Calculated properties

- hydroxyl-covered wurtzite-type ZnO(0001) bearing 5.6 bridge-bonded OH groups per square nanometer, surface Zn atom (bonded to 3 O, and to Cl of the adsorbate; 1.3 Å below the adsorbate-free surface's top heavy atom; one of 2 alike) beside reacted AlCl3 (split into AlCl2 (on O and Zn) and Cl (on Zn)), θ = 0.92 nm⁻²: r2SCAN ΔSCF on r2SCAN+rVV10 geometries (remark: its lab check passed, but had no case like this; the slab has an unscreened polarization field; other products may be lower) screening component of the substrate-referenced zinc 2p3/2 binding-energy shift 0.09 eV